MgB2C2 (space group Pnnm, no. 58), neutral carbon-site vacancy, 60-atom cell, chemical potentials of the pure elements / GGA-PBEsol / formation energy 4.2 eV
CaTiSb2 (space group R-3m, no. 166), gallium-on-titanium substitution, site fraction 1/7 / r²SCAN / substitution energy 2.0 eV